First-principles data

## Ag2ZrF6 (space group P4_2/mnm)
DFT (r2SCAN) results
remark: has imaginary modes
electronic contribution to the dielectric constant: 2.46
ionic dielectric constant: 5.48
refractive index n: 1.57
birefringence: 0.025
optical reflectivity at photon energies below Eg: 0.049
clamped-ion polarisability: 11.8 Å³ per formula unit